At the transition-state theory with Eckart tunneling on ωB97M-V//ωB97X-D3(BJ) level, the gas-phase abstraction pathway from Sn(CH₃)₄ + CH₃ to Sn(CH₂)(CH₃)₃ + CH₄ shows a log₁₀ of the second-order rate constant (cm³ molecule⁻¹ s⁻¹) in the infinite-pressure limit at 100 °C of -18.4, a log₁₀ of the second-order rate constant (cm³ molecule⁻¹ s⁻¹) in the infinite-pressure limit at 200 °C of -17.2, a log₁₀ of the second-order rate constant (cm³ molecule⁻¹ s⁻¹) in the infinite-pressure limit at 300 °C of -16.3 and a log₁₀ of the second-order rate constant (cm³ molecule⁻¹ s⁻¹) in the infinite-pressure limit at 400 °C of -15.6.